Computed values

formula & space group & case & method & remark & result \\
\hline
reaction Ni(dmap)2* + H* → Ni(dmap)* + Hdmap* on Ni(111) & - & Hdmap: 1-dimethylamino-2-propanol, dmap: 1-dimethylamino-2-propoxide & RPBE//rev-vdW-DF2 & this method puts whole depositions too far uphill & Δ$_r$E for separately adsorbed species -0.14 eV \\
graphite(0001) slab & - & one impact of a neutral 36 eV Ar atom, incident along the normal, aimed at a point 0.1 Å from the highest C atom, on a line that passes 0.10 Å from C at the top and 1.36 Å from C at the top, slab at 0 K, at the moment of the greatest force on the projectile & RPBE on r²SCAN geometries & not checked against measurements; one trajectory, not a mean & E$_{pot}$ − E$_{pot}$(slab at rest, projectile at ∞) 18.70 eV \\
scandium- and antimony-doped TiO$_2$ anatase (4 Sc and 4 Sb in place of titanium in 8 formula units) & - & lowest arrangement found, stress-free, space group I-4m2, the ideal anatase cell's axes a ≤ b, single domain at 0 K and fixed strain & DFT-LDA & the same calculation in r2SCAN+rVV10 missed its lab check & dielectric constant along b between fields of ±1 MV/cm 10.7; b-axis polarisation at 1 MV/cm relative to zero field 0.86 μC/cm²; energy-storage density W at E = 1 MV/cm (E ∥ b) 0.43 J/cm³ \\
Ge(110) covered with hydrogen except at the reacting site & - & band of the antisymmetric Si-Cl stretch of Cl bonded to Si (one mode per cell) at the reacting site after the step SiH2Cl2(g) → SiHCl2* + H* (at two bonded surface atoms (bare Ge and bare Ge)), 1.4 nm² cell & r²SCAN+rVV10 & not checked against measurements; this method's intensities are noisy on Si and Ge, and weak ones by twofold or more; the product may have lower forms & infrared intensity per cell for polarization perpendicular to the surface 0.0 km/mol \\
aqueous oxidation of the Si-H bond of Si(SiH3)(PH2)(OH)-H (a cluster model of silicon with phosphorus) by H2O2 & - & 3 further explicit waters, etchant at 1 mol/L, multistep oxidation & PBE0-D3(BJ)/SMD//B3LYP-D4 & this method missed its lab check; the change with temperature is unreliable & log₁₀(k$_{TST}$/s⁻¹) per bond (80 °C, [etchant] = 1 M) -3.4 \\
amorphous InGaZnO_x (In/Ga/Zn molar ratio 2/1/1) & - & Ga atom (bonded to 5 O; to 4 O without the defect; 3.85 Å from the defect) at interstitial H (charge +1; as a hydroxyl; nearest metals Ga at 2.3 Å, In at 2.4 Å, Ga at 2.5 Å, Ga at 2.8 Å and In at 3.0 Å) & r2SCAN meta-GGA & not checked against measurements; a learned potential made the glass; without the cell's charged background, about 0.2 eV higher per unit of positive charge; with the core hole its sign may differ & initial-state gallium 1s core-electron binding energy minus its mean value in the film without defects -0.15 eV; initial-state Ga 1s core-level binding energy shift relative to the same atom in the defect-free structure -0.22 eV \\
short-circuited WN(0001)/Pca2_1-HfO$_2$(111)/WN(0001) heterostructure with each electrode terminated by its N plane & - & 6 cation planes thick, NiAs-type WN strained to fit the film, abrupt single-domain model, polarization counted from cubic fluorite, at the interface that the polarization points toward & r²SCAN+rVV10 & not checked against measurements; the electrode is strained by up to 5.0%; an electrode reconstructed & vertical distance between the outermost film cations and the electrode's surface plane 2.11 Å; buckling of the first electrode layer 0.28 Å; areal Bader charge density of the nearer half of the electrode -3.88 e/nm²; average net Bader charge of the outermost O in the film -1.07 e; largest outward offset of the film's O from its terminal cation layer 0.88 Å \\
ScSi (scandium monosilicide) & Cmcm, No. 63 & Cl substituting for Si in an off-center position & LAK + defect scattering theory & not checked against measurements & Δρ$_0$,avg/c in the dilute limit 35.1 μΩ cm per at.% \\
hydroxyl-covered monoclinic HfO$_2$($\bar{1}$11) with OH densities of 2.3 nm⁻² (terminal) and 2.3 nm⁻² (bridging) & - & surface Hf atom (bonded to 6 O, and to F of the adsorbate; 1.7 Å below the adsorbate-free surface's top heavy atom; Hf-O 1.96 to 2.56 Å, Hf-adsorbate F 2.33 Å) beside reacted NF3 (split into FN (on O) and 2 × F (on Hf)), coverage 0.76 per nm² & r²SCAN on r²SCAN+rVV10 geometries & other products may be lower & Bader charge on Hf in the ground state 2.65 e; Q$_{Bader}$ of Hf (final state, incl. core-hole charge) 2.80 e \\
Al (aluminium) & - & magnesium on a lattice site & DFT (PBEsol) & this method missed its lab check & Ω$_{rel}$ 4.9 Å³; rate of change of formation energy with (111) in-plane biaxial tensile strain -28 meV/%; strain derivative of the defect formation energy under uniaxial tension along [100] -8 meV/% \\
Si_Ir antisite 3.5 Å below the Si-terminated IrSi(011) surface & - & axes b < a < c & rev-vdW-DF2 & a whole plane shifted sideways, so it may depend on the slab's size & Si z-coordinate relative to the top atoms of the clean slab (positive towards vacuum) -3.26 Å; displacement Δr of Si from its nominal lattice site 0.27 Å; shortest Si–Ir distance 2.49 Å; distance d(Si–Si) to the nearest Si 2.52 Å; Bader charge on Si 0.61 e; largest atomic displacement in the host lattice 0.50 Å \\
adsorbed HBr on a bare monoclinic ZrO$_2$ ($\bar{1}$11) surface & - & coverage 0.75 per nm², intact & rev-vdW-DF2//r²SCAN+rVV10 & not checked against measurements; at best metastable, as a reacted form is lower in r2SCAN+rVV10 & energy of adsorption, negative when adsorption is favorable -0.39 eV \\